Calculated properties

Task: estimate the harmonic transition-state theory on r2SCAN+rVV10//rev-vdW-DF2 result for the reaction step from Al(CH$_{3}$)$_{3}$Cl* and MoOCl$_{2}$* to Al(CH$_{3}$)$_{2}$Cl* and MoO(CH$_{3}$)Cl$_{2}$* on the Mo(110) facet (remark: the same calculation in rev-vdW-DF2 missed its lab check on barriers; a pose with a barely broken bond is lower; close to its periodic image, so may depend on the cell's size; a lower path, on which other bonds change too, may exist; only an estimate, as no saddle converged).
Answer: lg(k$_{f}$/s⁻¹) at 200 °C, site-normalised, unit coverages 11.3, lg(k$_{f}$/s⁻¹) at 300 °C, site-normalised, unit coverages 11.1 and lg(k$_{f}$/s⁻¹) at 400 °C, site-normalised, unit coverages 11.0

Q: What does harmonic transition-state theory on RPBE//rev-vdW-DF2 give for the reaction CHCHC(C(C)(CH))CHCHC* → CHCHCCHCHC* + CHCC* on Ru(10-11)?
A: The log10 of the forward rate coefficient in s⁻¹ at 200 °C is 3.0, the log10 of the forward rate coefficient in s⁻¹ at 300 °C is 4.9, the log10 of the forward rate coefficient in s⁻¹ at 400 °C is 6.2 and the log10 k$_{b}$ (s⁻¹ per site, unit coverages) at 300 °C is -3.0.

Task: estimate the harmonic transition-state theory on rev-vdW-DF2 result for the reaction CH$_{2}$CHCCH* + O* → CHCHCCH* + OH* on the Rh(211) surface (remark: this method missed its lab check on barriers).
Answer: lg(k$_{f}$/s⁻¹) at 200 °C, site-normalised, unit coverages 0.6, lg(k$_{f}$/s⁻¹) at 300 °C, site-normalised, unit coverages 2.7, lg(k$_{f}$/s⁻¹) at 400 °C, site-normalised, unit coverages 4.2 and log10 k$_{b}$ (s⁻¹ per site, unit coverages) at 300 °C 0.9

Q: What does harmonic transition-state theory on rev-vdW-DF2 give for the elementary step BCl$_{2}$* + * → BCl* + Cl* on Ir(111) (remark: this method missed its lab check on barriers)?
A: The log10 of the forward rate coefficient in s⁻¹ at 200 °C is 11.9, the log10 of the forward rate coefficient in s⁻¹ at 300 °C is 12.1, the log10 of the forward rate coefficient in s⁻¹ at 400 °C is 12.2 and the log10 k$_{b}$ (s⁻¹ per site, unit coverages) at 300 °C is 5.6.